Pd2SnAs (P21/c) by r2SCAN meta-GGA -> formation energy -0.41 eV per atom
trigonal Sc2NpO6 (P321, #150) by r2SCAN meta-GGA -> volume 12.7 Å³ per atom
rhombohedral Pr3ErO6 (R-3, #148), neutral O vacancy defect, O-rich by r2SCAN meta-GGA -> formation energy 6.68 eV
cubic Nb3Cd2N (P4132, #213) by r2SCAN meta-GGA -> bulk modulus 184 GPa
AgCd2AlTe4 (I-42m) by r2SCAN meta-GGA -> density 5.49 g/cm³, energy above competing phases 1 meV/atom, cohesive energy 2.71 eV/atom
Ca2ZrO4 (Pbam) by G0W0 from r2SCAN -> calculated band gap by G0W0 6.23 eV
tetragonal FeCo3Al2 (103) (P4/mmm, #123) by RPBE -> surface energy 2.03 J/m²
cubic zirconium monoarsenide (Fm-3m, #225) by r2SCAN meta-GGA -> density 6.78 g/cm³, energy above competing phases 65 meV/atom, cohesive energy 5.55 eV/atom, states at Fermi level 0.50 per eV per atom
Sr2Bi2Se5 (P-3m1) by vdW-DF-cx -> net magnetic moment 0.00 μB per atom
Ti2SiN (P63/mmc) by r2SCANh -> calculated band gap 0.00 eV
triclinic CuW7(P2O7)8 (P-1, #2) by r2SCAN+U -> bulk modulus 60 GPa
Cd5SeS4 (R3m) by r2SCAN meta-GGA -> density 4.90 g/cm³, energy above competing phases 7 meV/atom, cohesive energy 2.76 eV/atom
orthorhombic In2AlP3 (010) (Imm2, #44), against: InP by DD-RSH-CAM, as a correction to r2SCAN -> ionisation energy by DD-RSH-CAM 5.74 eV, electron affinity by DD-RSH-CAM 3.52 eV
L12 NbZn3 (Pm-3m) by r2SCAN meta-GGA -> calculated band gap 0.00 eV
ZrNbGa (I4/mmm) by r2SCAN meta-GGA -> density 7.44 g/cm³, energy above competing phases -2 meV/atom, cohesive energy 5.50 eV/atom, states at Fermi level 0.86 per eV per atom
L10 titanium aluminide by r2SCAN meta-GGA -> density 3.86 g/cm³, energy above competing phases -22 meV/atom, cohesive energy 4.58 eV/atom, states at Fermi level 0.76 per eV per atom [experiment: TiAl (L1_0, P4/mmm): cohesive energy = 4.51 eV per atom; TiAl (γ, L1_0, P4/mmm): density = 3.837 g/cm³]
C4P2F12 (P21/c), (10-2) surface, another cut by r2SCAN+rVV10 -> surface energy 0.11 J/m²
monoclinic SiTeS (C2/m, #12) by HSE06 hybrid DFT -> volume 38.3 Å³ per atom
rhombohedral Li3Ga7 (R-3m, #166) by r2SCAN+rVV10 -> net magnetic moment 0.00 μB per atom
triclinic Sr16BeZn7P16 (P1, #1) by r2SCAN meta-GGA -> volume 25.8 Å³ per atom
monoclinic NiZr2S4 (201) (Cm, #8), without spin polarization by r2SCAN meta-GGA (remark: may be polar) -> surface energy 0.48 J/m²
monoclinic zinc diarsenide by r2SCAN+rVV10 -> elongation of the equilibrium shape 1.16, flatness of the equilibrium shape 1.2, share of the equilibrium shape on its main form of face 44 %, mean surface energy of the equilibrium shape 0.641 J/m², formation energy of a 5 nm particle -0.079 eV per atom, sphericity of the equilibrium shape 0.90
monoclinic TeSe5 (C2, #5) by r2SCAN+rVV10 -> density 5.18 g/cm³, energy above competing phases 1 meV/atom, cohesive energy 2.67 eV/atom
tetragonal ThTiO4 (I41/a, #88) by r2SCAN+rVV10 -> calculated band gap 4.19 eV